{"compound": "hexagonal Ir1 Ti3 Zr2", "space_group": "P6₃/mmc", "system": "Mössbauer hyperfine parameters of 193Ir", "method": "r²SCAN", "Mössbauer quadrupole splitting of iridium [mm/s]": 4.10, "Ir-site V_zz [×10²¹ V/m²]": 26.6, "asymmetry parameter η of the Ir EFG tensor": 0.00}
{"compound": "tetragonal Au2 Ir1 Sc1", "space_group": "P4/mmm", "system": "Mössbauer hyperfine parameters of 197Au", "method": "r²SCAN", "Mössbauer quadrupole splitting of gold [mm/s]": 1.79, "Au-site V_zz [×10²¹ V/m²]": 16.9, "asymmetry parameter η of the Au EFG tensor": 0.10}